Ru3Si in P4/mmm by r²SCAN -> net magnetic moment μ 0.00 μB/atom
Ca2AsI in R-3m by strained cells' stresses (r2SCAN) -> P-wave modulus (AMSET input) 62 GPa
VCoP in Pnma by r²SCAN -> net magnetic moment μ 0.00 μB/atom
SnGe2O6 in C2/c by HSE06 -> calculated min. direct gap 4.33 eV, calculated band gap including spin-orbit coupling 4.22 eV
PdGa in P213 by linear response in r2SCAN -> dimensionless e-ph coupling constant 0.27
Nb3Mo3Al2 in R32 by linear response in r2SCAN -> dimensionless e-ph coupling constant 0.93
Ho2V2C3 in C2/m by r²SCAN (remark: 4f moments left out) -> net magnetic moment μ 0.00 μB/atom
Sc2C in P-3m1 by LDA -> calculated E_gap 0.00 eV